r²SCAN gives the O interstitial (O_i) in Pd3Sn4 [C2/m] a single-atom oxygen binding energy in the host of 1.51 eV, a relaxation volume of one O interstitial of 9.3 Å3 and a Δμ_tot of the cell upon incorporation of a single O atom of 0.00 Bohr magnetons. r²SCAN predicts that the O interstitial (O_i) in Cu4Si4ThU [P4/mmm] (remark: with the framework broken) has a single-atom oxygen binding energy in the host of 2.11 eV. r²SCAN gives the O interstitial (O_i) in GaN2Ti3 [P63/mmc] a single-atom oxygen binding energy in the host of 2.50 eV, a relaxation volume of one O interstitial of 9.4 Å3 and a Δμ_tot of the cell upon incorporation of a single O atom of 0.98 Bohr magnetons. r²SCAN predicts that interstitial O in Fe6CoSi [P4/mmm] has a single-atom oxygen binding energy in the host of 0.17 eV, a relaxation volume of one O interstitial of 13.3 Å3 and a Δμ_tot of the cell upon incorporation of a single O atom of 1.79 Bohr magnetons. r²SCAN predicts that the O interstitial (O_i) in C2Hf2Ta [C2/c] has a single-atom oxygen binding energy in the host of 5.03 eV, a relaxation volume of one O interstitial of -1.1 Å3 and a Δμ_tot of the cell upon incorporation of a single O atom of 0.00 Bohr magnetons. GGA-PBEsol predicts that the O interstitial (O_i) in N2SiZr4 [Cmcm] has a single-atom oxygen binding energy in the host of 3.52 eV, a relaxation volume of one O interstitial of 7.3 Å3 and a Δμ_tot of the cell upon incorporation of a single O atom of 0.00 Bohr magnetons. r2SCAN+rVV10 gives the O interstitial (O_i) in Bi2SrZn [I4/mmm] a single-atom oxygen binding energy in the host of 2.56 eV, a relaxation volume of one O interstitial of 15.9 Å3 and a Δμ_tot of the cell upon incorporation of a single O atom of 0.00 Bohr magnetons. r²SCAN gives the O interstitial (O_i) in In2NTi2 [R-3m] a single-atom oxygen binding energy in the host of 2.97 eV, a relaxation volume of one O interstitial of 5.6 Å3 and a Δμ_tot of the cell upon incorporation of a single O atom of 0.00 Bohr magnetons. BEEF-vdW gives the O interstitial (O_i) in Ag2Pt3 [R-3m] a single-atom oxygen binding energy in the host of -0.90 eV, a relaxation volume of one O interstitial of 16.6 Å3 and a Δμ_tot of the cell upon incorporation of a single O atom of 0.00 Bohr magnetons. r²SCAN gives the O interstitial (O_i) in C2TiV2 [Immm] a single-atom oxygen binding energy in the host of 4.21 eV, a relaxation volume of one O interstitial of 0.4 Å3 and a Δμ_tot of the cell upon incorporation of a single O atom of 0.00 Bohr magnetons. r²SCAN predicts that interstitial O in NiGe2 [Cmce] has a single-atom oxygen binding energy in the host of 1.17 eV, a relaxation volume of one O interstitial of 9.6 Å3 and a Δμ_tot of the cell upon incorporation of a single O atom of 0.00 Bohr magnetons. r²SCAN predicts that the O interstitial (O_i) in C7V8 [P4332] has a single-atom oxygen binding energy in the host of 2.51 eV, a relaxation volume of one O interstitial of 1.4 Å3 and a Δμ_tot of the cell upon incorporation of a single O atom of 0.00 Bohr magnetons. r²SCAN gives the O interstitial (O_i) in Pt5Te4 [P21/c] a single-atom oxygen binding energy in the host of -0.12 eV, a relaxation volume of one O interstitial of 9.6 Å3 and a Δμ_tot of the cell upon incorporation of a single O atom of 0.00 Bohr magnetons. GGA-PBEsol gives the O interstitial (O_i) in B2Ni5 [C2/c] a single-atom oxygen binding energy in the host of -0.55 eV, a relaxation volume of one O interstitial of 7.2 Å3 and a Δμ_tot of the cell upon incorporation of a single O atom of 0.00 Bohr magnetons. LDA gives the O interstitial (O_i) in GeIrNb [Pnma] a single-atom oxygen binding energy in the host of 1.20 eV, a relaxation volume of one O interstitial of 7.8 Å3 and a Δμ_tot of the cell upon incorporation of a single O atom of 0.00 Bohr magnetons. r²SCAN gives the O interstitial (O_i) in Pt6TaY [P4/mmm] a single-atom oxygen binding energy in the host of -0.06 eV, a relaxation volume of one O interstitial of 13.4 Å3 and a Δμ_tot of the cell upon incorporation of a single O atom of 0.00 Bohr magnetons. r²SCAN predicts that the O interstitial (O_i) in MoZn7 [Fm-3m] has a single-atom oxygen binding energy in the host of 1.25 eV, a relaxation volume of one O interstitial of 10.9 Å3 and a Δμ_tot of the cell upon incorporation of a single O atom of 0.00 Bohr magnetons. r²SCAN predicts that the O interstitial (O_i) in Hf3Si [P42/n] has a single-atom oxygen binding energy in the host of 4.78 eV, a relaxation volume of one O interstitial of 5.1 Å3 and a Δμ_tot of the cell upon incorporation of a single O atom of 0.00 Bohr magnetons. r²SCAN predicts that the O interstitial (O_i) in Hf3NZn3 [Fd-3m] has a single-atom oxygen binding energy in the host of 5.04 eV, a relaxation volume of one O interstitial of 0.8 Å3 and a Δμ_tot of the cell upon incorporation of a single O atom of 0.62 Bohr magnetons. r²SCAN predicts that the O interstitial (O_i) in AgIn3P2Te2 [P-4m2] has a single-atom oxygen binding energy in the host of 1.69 eV, a relaxation volume of one O interstitial of 15.2 Å3 and a Δμ_tot of the cell upon incorporation of a single O atom of 0.00 Bohr magnetons. r²SCAN gives the O interstitial (O_i) in CTaV3 [Pnma] a single-atom oxygen binding energy in the host of 3.68 eV, a relaxation volume of one O interstitial of 5.2 Å3 and a Δμ_tot of the cell upon incorporation of a single O atom of 0.00 Bohr magnetons. r²SCAN predicts that the O interstitial (O_i) in C2TaTi2 [C2/c] has a single-atom oxygen binding energy in the host of 5.19 eV, a relaxation volume of one O interstitial of -1.1 Å3 and a Δμ_tot of the cell upon incorporation of a single O atom of 0.00 Bohr magnetons. r²SCAN gives the O interstitial (O_i) in LaRh2Ti2 [I4/mmm] a single-atom oxygen binding energy in the host of 3.78 eV, a relaxation volume of one O interstitial of 4.6 Å3 and a Δμ_tot of the cell upon incorporation of a single O atom of 0.00 Bohr magnetons. r²SCAN predicts that the O interstitial (O_i) in Ge2Nb3 [P4/mbm] has a single-atom oxygen binding energy in the host of 2.44 eV, a relaxation volume of one O interstitial of 7.0 Å3 and a Δμ_tot of the cell upon incorporation of a single O atom of 0.00 Bohr magnetons.